First-principles data

We ran a mean-field microkinetic model on optB88-vdW//rev-vdW-DF2 (worse than guessing on published processes) on the CpRh(η4-C4H6)/N$_{2}$H$_{4}$ thermal ALD process for Rh on Rh(111) (doses: 10 Pa for 2 s then 100 Pa for 10 s, with 5 s purges) (remark: this model missed its lab check; the precursor already loosens a ligand as it lands; the model has no sink for the precursor's carbon, so any that stays limits growth; no growth of Rh, with solid C favoured; that may be false, as this functional puts deposition too far uphill) and found that its net Rh growth per cycle at 200 °C is 0.00 atoms/nm² and its net Rh growth per cycle at 300 °C is 0.00 atoms/nm².